compound	symmetry	theory	calculated band gap [eV]	observed
AlKTe2	I-4m2	HSEsol	1.94	-
Ta3W2	I4/mmm	DFT-r2SCAN	0.00	-
BaCaCs2Sb2	P4/nmm	DFT-HSE06	1.71	-
vacancy-ordered double perovskite Br6Rb2Sn	-	GW (G0W0@r2SCAN)	3.51	-
AlSb	F-43m	HSE06 with spin-orbit coupling	1.52	band gap 1.6 eV (300 K)
CuMg2InSe4	Pmn21	DFT-r2SCAN	1.13	-
PtSc4Te5	C2/m	optB86b-vdW	0.00	-
double perovskite Ca2MnO6Re	P21/c	DFT-HSE06	1.30	-
Cr2O4Si	Fddd	DFT-HSE06	3.95	-
Li3AlF6	C2/m	DFT-HSE06	10.59	-
SrHfGeO5	C2/c	DFT-HSE06	5.49	-
rhombohedral Al4C3	R-3m	GW (G0W0@r2SCAN)	2.40	band gap 2.0 eV (approximate value)